r2SCAN predicts that Ge2 Hf3 (space group P4/mbm, no. 127) has a highest mode slope of 3.1 cm-1/GPa, a highest mode Gruneisen parameter of 1.80, a least Gruneisen parameter of modes from 50 cm-1 of 0.7 and a bulk modulus of 142 GPa.
r2SCAN gives Al8 Cu4 Yb1 (space group I4/mmm, no. 139) a rms displacement along one axis at 0 K (Yb) of 0.032 Å, a rms displacement along one axis at 0 K (Cu) of 0.044 Å and a rms displacement along one axis at 0 K (Al) of 0.051 Å.
r2SCAN+rVV10 gives V4SiTe4 (space group Pbam) a mean phonon frequency (V) of 243 cm-1, a mean phonon frequency (Si) of 421 cm-1 and a mean phonon frequency (Te) of 108 cm-1.
r2SCAN+rVV10 and r2SCAN gives Mg1 Se1 Te1 Zn1 (space group R3m, no. 160) a strongest Raman line of 146 cm-1, a strongest Raman line percent of area of 63, a strongest Raman line efficiency of 46 ×10⁻⁹ per cm per sr, a total Raman efficiency of 72 ×10⁻⁹ per cm per sr and a mean electronic permittivity of 5.83.